Compound, Space group, Method, Hole polaron mass [m_e]
BeSnAsP, Cc, DFT-r2SCAN, 0.28
ZnInAlTe3Se, P1, r²SCAN+rVV10 and r²SCAN, 0.49
Mo3Se2Te4, P3m1, r²SCAN+rVV10 and r²SCAN, 1.2
Bi2BrErO4, P4/mmm, DFT-r2SCAN, 1.8